Within PBEsol, hexagonal Ca3Cu3AsPSb (space group P-62c, #190) is found to have a formation energy from the elements of -0.7 eV/atom.
tetragonal Sc4FeGa3 (space group P4/mmm, #123) was studied in r2SCAN+rVV10 (remark: doubtful: it includes the strain energy of another functional's geometry), where its formation energy from the elements equals -0.5 eV/atom.
Within PET-MAD-S 1.6 (machine-learned potential), monoclinic ordered Cd0.8Zn0.2Se0.2Te0.8 (space group Cm, #8) is found to have a formation energy from the elements of -0.6 eV/atom.
Ba3LaMg10Si6 (space group I4mm) was studied in PBEsol, where its formation energy from the elements equals -0.3 eV/atom.
rhombohedral IrPt2Sn4 (space group R-3m, #166) was studied in rev-vdW-DF2 (remark: doubtful: it includes the strain energy of another functional's geometry), where its formation energy from the elements equals -0.2 eV/atom.
Within PBEsol, rhombohedral BC2V6 (space group R-3, #148) is found to have a formation energy from the elements of -0.4 eV/atom.
Within HSE06, Pd2AuGa2 (space group P4/mbm) (remark: doubtful: it includes the strain energy of another functional's geometry) is found to have a formation energy from the elements of -0.6 eV/atom.
monoclinic CuGaSTe (space group Cc, #9) was studied in MACE-MPA-0 (machine-learned potential), where its formation energy from the elements equals -0.4 eV/atom.
Within PBEsol, TaNbMoMn (space group F-43m) is found to have a formation energy from the elements of -0.1 eV/atom.
Within r2SCAN+D3(BJ), a sheet of hexagonal Ni2AsSe2 (space group P6_3/mmc, #194) (1 layer) is found to have a formation energy from the elements of -0.3 eV/atom.
Within r2SCAN+D3(BJ), a sheet of rhombohedral TaVMo2O11 (space group R3m, #160) (1 layer) is found to have a formation energy from the elements of -2.3 eV/atom.
monoclinic Mg3ZnCd2Se3Te3 (space group Cm, #8) was studied in PBEsol+D3, where its formation energy from the elements equals -0.7 eV/atom.
Within r2SCAN, monoclinic ordered Cs0.5Rb1.5LiSb (space group Pm, #6) is found to have a formation energy from the elements of -0.6 eV/atom.
monoclinic ordered AgAl0.75Ga0.25S2 (space group C2, #5) was studied in rMS-RPBEl (remark: doubtful: it includes the strain energy of another functional's geometry), where its formation energy from the elements equals -0.6 eV/atom.
Li2MgCd3Sc2Te8 (space group C2) was studied in r2SCAN (remark: doubtful: it includes the strain energy of another functional's geometry), where its formation energy from the elements equals -0.9 eV/atom.
monoclinic Pd3Zn2O8 (space group C2/m, #12) was studied in r2SCAN+rVV10, where its formation energy from the elements equals -0.9 eV/atom.
Within PET-OMat-S (machine-learned potential), hexagonal GdAgIn (space group P-62m, #189) is found to have a formation energy from the elements of -0.4 eV/atom.
Within LDA, tetragonal PtAl4Ge (space group P4/mmm, #123) (remark: doubtful: it includes the strain energy of another functional's geometry) is found to have a formation energy from the elements of -0.5 eV/atom.
Within SCAN, hexagonal TiRuSi (space group P-62m, #189) (remark: doubtful: it includes the strain energy of another functional's geometry) is found to have a formation energy from the elements of -0.9 eV/atom.
cubic ordered NbMnRuAl0.25Ga0.75 (space group P-43m, #215) was studied in MACE-MPA-0 (machine-learned potential), where its formation energy from the elements equals -0.3 eV/atom.
tetragonal LaCuNiGe2 (space group P4/nmm, #129) was studied in r2SCAN+rVV10, where its formation energy from the elements equals -0.7 eV/atom.
Within optB88-vdW, monoclinic RhAuGa3 (space group C2/m, #12) (remark: doubtful: it includes the strain energy of another functional's geometry) is found to have a formation energy from the elements of -0.3 eV/atom.
Within PET-OMat-S (machine-learned potential), Ta4NbIr5 (space group P4/mmm) is found to have a formation energy from the elements of -0.6 eV/atom.
Within MACE-MPA-0 (machine-learned potential), trigonal SrLaPt2P2 (space group P-3m1, #164) is found to have a formation energy from the elements of -1.3 eV/atom.